Simulation summary

Within rev-vdW-DF2, AlCpCl2 adsorbed on Al-terminated Al3Ta(110) is found to have a closest Al(ads)–Ta(surf) contact of 2.70 Å, a shortest bond between an Al atom of the adsorbate and an Al atom of the surface of 2.85 Å, a closest Cl(ads)–Al(surf) contact of 2.42 Å, a length of the Al–C bond in the adsorbed state of 2.11 Å, a maximum C-C bond length within the adsorbate of 1.44 Å and a length of the Al–Cl bond in the adsorbed state of 2.36 Å.
Within PBEsol, tetragonal (P42/nmc) ZrO2 (clamped to the polar phase's (011) plane at 0% biaxial strain, in its own lowest orientation) (remark: not checked against measurements) is found to have a mean optical dielectric constant of 5.55.
Within r2SCAN+rVV10, tetragonal (P42/nmc) HfO2 co-doped with 3.12 at.% Y and 3.12 at.% Nb (cation basis) (no applied stress, one SQS realization with cell contents Hf30YNbO64) is found to have a density ρ of 10.284 g/cm^3 and an effective frequency of the polar lattice vibrations of 154 cm-1.
a free-standing (111) film of 5 cation layers cut from polar orthorhombic (Pca21) Hf0.5Zr0.5O2 (polar axis c, Hf and Zr in alternate planes, 1×2 cell, with 1 × (F⁻ added on the positive face and O replaced by F on the negative face) per 91 Å² cell) was studied in r2SCAN on r2SCAN+rVV10 geometries (remark: not checked against measurements; includes the effect of the field from its faces' net charge), where its slab excess energy over the bulk crystal and isolated HF and H2O at 0 K, divided by the combined area of both faces equals 1.085 J m⁻², its relative energy ΔE with the bulk m-phase (P21/c) and isolated HF and H2O at 0 K as reference states equals 362.1 meV per cation and its ΔE per added surface charge pair vs. the bare slab (HF consumed, H2O released, ΔE < 0 is favorable) equals -3.720 eV.
The Ga vacancy (V_Ga) in zinc-blende GaAs (charge -1, spin 1, about C3v symmetry, nucleus: As with 4 Ga at 2.45 to 2.48 Å, 4.13 Å from the atom with the most spin, mean of 6 alike) was studied in r2SCAN on HSE06 geometries (remark: probably depends on the cell's size; the isotropic part lacks core polarization; in a test radical the isotropic part was over 25% off the all-electron value), where its Fermi contact hyperfine constant of ⁷⁵As equals 11.1 MHz and its axial hyperfine interaction parameter b for ⁷⁵As (where A∥ = a + 2b) equals 8.64 MHz.
the elementary step *WOF4 + *AlH2 → *WOF3 + *AlH2F on the W(110) surface was studied in rev-vdW-DF2, where its stretched W-F bond length in the TS geometry (bond breaking) equals 2.39 Å, its dTS(F-Al), forming bond equals 2.26 Å, its ν_imag of the transition state (magnitude, slab frozen) equals 171 cm-1, its q_Bader(ads) at the TS equals -1.34 e and its ZPE correction to the forward barrier equals -0.02 eV.
Within LAK ΔSCF on r2SCAN geometries, an O atom (of a hydroxyl; neighbours Zn at 2.01 Å (which has 4 O), In at 2.12 Å (5 O); H at 0.971 Å; 0.97 Å from the defect) at interstitial H (charge -1; as a hydroxyl; nearest metals Zn at 2.4 Å, Zn at 2.5 Å, In at 2.7 Å, In at 2.7 Å and In at 3.5 Å) in amorphous oxide of In and Zn in the atomic ratio 5:1 (remark: a learned potential made the glass; it may ionize in a larger cell; metals trap two of the electrons, and in HSE06 such forms are almost never as stable as charge +1; includes a lasting rearrangement of the glass; without the cell's charged background, about 0.2 eV higher per unit of positive charge) is found to have an EB(O 1s) − ⟨EB(O 1s, defect-free film)⟩ of 1.51 eV.
the surface reaction BHOC(CH3)(CHC(CH3)(O))_ads → acac_ads + BH_ads on Ir(211) (acac: acetylacetonate) was studied in rev-vdW-DF2 (remark: not checked against measurements), where its ΔE of reaction with adsorbates at infinite separation equals -0.40 eV.
Within CCSD(T)//ωB97X-D3(BJ), the OH⁺ + Si(OH) + 2e⁻ fragmentation channel of gas-phase Si(OH)2 under electron impact (remark: not checked against measurements) is found to have a thermochemical threshold at 0 K of 18.30 eV.
Within r2SCAN+rVV10//rev-vdW-DF2, splitting of chemisorbed CO2 into adsorbed CO and an oxygen adatom on Al-terminated RuAl(100) (remark: not checked against measurements) is found to have a ΔE of reaction with adsorbates at infinite separation of 0.71 eV.
Within r2SCAN+rVV10//rev-vdW-DF2, splitting of CH3NH2* into co-products CH3* and NH2* on the (10-11) face of ruthenium (remark: not checked against measurements) is found to have a ΔE of reaction with adsorbates at infinite separation of -0.98 eV.
Within rev-vdW-DF2, O at a subsurface interstitial site of the Al/Rh-terminated RhAl(110) surface (O coverage 5.3 atoms/nm² (4 per cell), most weakly bound atom at its most stable subsurface site within 2.15 Å of the surface, the rest staying adsorbed) is found to have a frozen-host frequency of the lowest-lying of the three vibrational modes of the oxygen atom of 280 cm-1, an O vib. freq. (fixed host, 2nd highest of 3 modes) of 303 cm-1 and a vibrational wavenumber of O in the frozen host (highest of its three modes) of 616 cm-1.
Nb2Cl10(cr) (molecular crystal, space group P21/c, Z = 2 in the primitive cell) was studied in rev-vdW-DF2, where its density ρ equals 2.832 g/cm^3, its lattice parameter (unique axis) equals 10.163 Å and its lowest Γ-point optical phonon wavenumber equals 41 cm-1.
Within HSE06, substitutional N at the O site in low-density amorphous InGaZnO4 (ρ = 4.75 g/cm³) (parent site O, CN = 3: Ga (1.83 Å), In (2.10 Å), In (2.21 Å)) (remark: a learned potential made the glass; not checked against measurements, and a related check on crystals missed; a single hole may be bound too weakly; one site in one model) is found to have an effective U parameter (correlation energy) of 1.17 eV.
Within r2SCAN molecular dynamics, one impact of a neutral 25 eV Ar atom on pristine monoclinic HfO2(-111) (incident along the normal, aimed at a point 0.1 Å from the middle of the widest gap between the top atoms, on a line that passes 0.30 Å from O 2.0 Å below the top and 1.78 Å from Hf 1.5 Å below the top, slab at 0 K, depths below the host's highest atom, negative above it) (remark: one trajectory, not a mean) is found to have an E_kin of the projectile at 35.3 fs of 4.63 eV, an E_kin of the projectile at 55.5 fs of 3.36 eV, an E_kin of the projectile at 68 fs of 5.52 eV, an E_kin of the projectile at 80.2 fs of 6.59 eV, an E_kin of the projectile at 102.2 fs of 7.58 eV and an E_kin of the projectile at 113 fs of 7.61 eV.
a ferroelectric o-phase (Pca21) Hf0.5Zr0.5O2 (001) layer between two grounded W (110) contacts (8 cation planes thick, ordered alloy, bcc W strained to fit the film, single domain, polarization counted from cubic fluorite, with Si in place of all the outermost cations at its top interface, polarized away from the top interface) was studied in LDA on r2SCAN+rVV10 geometries (remark: not checked against measurements; an interface reacted), where its normal component of the electric field within the film (negative if directed against the polarisation) equals 1.5 MV/cm.